ZnCu$_2$GeO$_4$ in No. 21 / HSE06 / calculated E$_{gap}$: 2.03 eV
BaNH in No. 62 / G0W0 with spin-orbit coupling / calculated E$_{gap}$: 2.93 eV
TaKSe$_2$ in No. 194 / HSE06 / calculated E$_{gap}$: 1.05 eV
Al$_2$CoZr$_6$ in No. 189 / r2SCAN / calculated E$_{gap}$: 0.00 eV
Sn$_3$SrSe$_4$ in No. 160 / HSE06 / calculated E$_{gap}$: 0.41 eV
PtV$_3$ in No. 123, spin-restricted / r2SCAN / calculated E$_{gap}$: 0.00 eV; vs expt.: PtV3 (A15, Pm-3n): band gap = 0 eV (a metal, no gap)
TiZnK$_2$Se$_4$ in No. 82 / r²SCAN+rVV10 / calculated E$_{gap}$: 1.62 eV
GaNaRb$_2$Sb$_2$ in No. 72 / HSE06 / calculated E$_{gap}$: 1.27 eV